Simulation summary

[PBE0-D3(BJ)//ωB97X-D3(BJ)] gas-phase ion-pair formation e⁻ + TaCl4(dmp) → TaCl3(dmp)⁺ + Cl⁻ + e⁻, dmp: 3-dimethylaminopropyl (remark: not checked against measurements): thermochemical threshold energy at 0 K = 6.28 eV